Computed values

roquesite (CuInS2) by r2SCAN meta-GGA => total magnetic moment per atom 0.0 Bohr magnetons per atom
trigonal Sr3P2S8 in P-3 by r2SCAN meta-GGA => total magnetic moment per atom 0.0 Bohr magnetons per atom
orthorhombic KNaHg2Cl6 in Pmn21 by r²SCAN+rVV10 => ΔE vs. competing phases 24 meV per atom
cubic Sr2NiPoO6 in Fm-3m by HSE06 hybrid DFT => calculated VBM–CBM gap 1.1 eV
monoclinic SrLa2Se4 in P2/m by HSEsol => formation energy -2.2 eV atom⁻¹
orthorhombic Li2Mg3Mn2N4 in Pmm2 by r2SCAN meta-GGA => site magnetic moment (max.) 3.35 μB, μ_0M 0.00 T
rhombohedral TlScSe2 in R-3m by r²SCAN+rVV10 => V/N 26 Å³/atom
hexagonal HfIrSi in P-62m by r2SCAN meta-GGA => V/N 16 Å³/atom
CsNaCu2Se4 in P-421m by r²SCAN+rVV10 => total magnetic moment per atom 0.0 Bohr magnetons per atom
tetragonal Bi2GeO4F2 in I4/mmm by GGA-PBE => formation energy -1.6 eV atom⁻¹
monoclinic Li3Mn4O8 in C2/m by r²SCAN+U => average voltage for full Li extraction 3.37 V
CaN in R-3m by HSE06 hybrid DFT => calculated density 2.87 g/cm^3